Compound	Symmetry	Case	Theory	Remark	Result
KLaHf2Se6	P4/mmm, no. 123	lattice fixed to that of KLaRu2Se6	BLYP	doubtful	density of electronic states g(E) within roughly 0.2 eV on either side of the Fermi level 0.036 states/eV per atom
TaN	P63/mmc, no. 194	lattice fixed to that of MoN	LDA	-	density of electronic states g(E) within roughly 0.2 eV on either side of the Fermi level 0.274 states/eV per atom
Sr2CoO2Br2	I4/mmm, no. 139	-	LDA	-	density of electronic states g(E) within roughly 0.2 eV on either side of the Fermi level 0.831 states/eV per atom; spin polarization near E_F -89.20 %; largest atomic spin magnetic moment 2.006 μB
NaBSe2	Cm, no. 8	under 5 GPa pressure	optB88-vdW	-	density of electronic states g(E) within roughly 0.2 eV on either side of the Fermi level 0.363 states/eV per atom; average electron speed at the Fermi level 2.941 10⁵ m/s
Pd2RuNiGe2	P-6m2, no. 187	under 2.5 GPa pressure	PBEsol	-	density of electronic states g(E) within roughly 0.2 eV on either side of the Fermi level 0.546 states/eV per atom
B2 IrAl	Pm-3m, no. 221	under 8 GPa pressure	LDA (VWN)	doubtful	density of electronic states g(E) within roughly 0.2 eV on either side of the Fermi level 0.272 states/eV per atom; average electron speed at the Fermi level 4.524 10⁵ m/s
Fe5Co2Pt2Ni	P4/mmm, no. 123	-	r²SCAN	-	density of electronic states g(E) within roughly 0.2 eV on either side of the Fermi level 0.591 states/eV per atom; spin polarization near E_F -55.05 %; largest atomic spin magnetic moment 3.078 μB
YFeO3	Pm-3m, no. 221	-	PBEsol	-	density of electronic states g(E) within roughly 0.2 eV on either side of the Fermi level 0.486 states/eV per atom; spin polarization near E_F -67.59 %; largest atomic spin magnetic moment 2.062 μB
CdGeP2	R3m, no. 160	lattice fixed to that of CdSnP2	AM05	-	density of electronic states g(E) within roughly 0.2 eV on either side of the Fermi level 0.257 states/eV per atom; average electron speed at the Fermi level 3.332 10⁵ m/s
In	I4/mmm	-1.5% biaxial strain in the (001) plane	PBE	-	density of electronic states g(E) within roughly 0.2 eV on either side of the Fermi level 0.479 states/eV per atom; average electron speed at the Fermi level 13.95 10⁵ m/s
CoNiSnSi	P4mm, no. 99	-	LAK	doubtful	density of electronic states g(E) within roughly 0.2 eV on either side of the Fermi level 0.505 states/eV per atom
NaGa4	I4/mmm, no. 139	-	PBE	-	density of electronic states g(E) within roughly 0.2 eV on either side of the Fermi level 0.239 states/eV per atom
Hf3NbC2N2	Cm, no. 8	-4.5% [001] uniaxial strain, lateral dimensions fixed	PBE	-	density of electronic states g(E) within roughly 0.2 eV on either side of the Fermi level 0.280 states/eV per atom; uniaxial stress (+ tensile, − compressive) -25.58 GPa
Sn2Si	Imma, no. 74	+1% [010] uniaxial strain, lateral dimensions fixed	vdW-DF	-	density of electronic states g(E) within roughly 0.2 eV on either side of the Fermi level 0.116 states/eV per atom; strain energy 0.724 meV atom⁻¹; uniaxial stress (+ tensile, − compressive) 0.663 GPa
RbTl2Bi	Fm-3m	on the lattice of KTl2Bi	PBEsol	-	density of electronic states g(E) within roughly 0.2 eV on either side of the Fermi level 0.221 states/eV per atom; average electron speed at the Fermi level 7.044 10⁵ m/s
Ta2Cu	P4/mmm, no. 123	-	PBEsol	-	density of electronic states g(E) within roughly 0.2 eV on either side of the Fermi level 0.595 states/eV per atom; average electron speed at the Fermi level 4.685 10⁵ m/s; G_H 52.66 GPa; Hill-averaged Young's modulus 143.8 GPa; elastic tensor component C11 253.6 GPa; elastic tensor component C12 145.3 GPa